Compound; Space group; Case; Theory; Result
ZrS2; R-3m; -2% biaxial strain in the (0001) plane; PBE0; calculated smallest direct gap 3.259 eV
ZrVBi; I4/mmm, #139; fixed ZrVSb cell; HSE06; density of states within about 0.2 eV of the Fermi level 0.437 states/eV per atom
CsAlSi; P-6m2, #187; -; PBEsol; "elastic constant C44 12.01 GPa; Poisson's ratio (Hill average) 0.231; longitudinal speed of sound in a polycrystal 4.292 km/s; transverse speed of sound in a polycrystal 2.540 km/s; elastic Debye temperature 265.1 K"
Mg2ZnSi; Amm2, #38; -; PBEsol; phonon-limited resistivity at 300 K 9.5 μΩ cm